First-principles data

Calculations on N on O's site next to Sc on Hf's site in HfO2 (space group Pca21) (charge +1, spin 1/2, on the O site with 3 Hf at a mean 2.10 Å, about C1 symmetry, nucleus: O with 1 N at 1.39 Å, 2 Hf at 2.20 to 2.41 Å and 1 Sc at 2.27 Å, 1.39 Å from the atom with the most spin) with DD-PBE0 on HSE06 geometries (remark: the electron may be partly the host's own) yield an isotropic hyperfine interaction with the oxygen-17 nucleus of -10.6 MHz, a ¹⁷O anisotropic hfi parameter (A∥ − a)/2 of -22.6 MHz, an e²qQ/h for ¹⁷O of -11.2 MHz and an atomic spin population (Voronoi partitioning) of 0.123 electrons.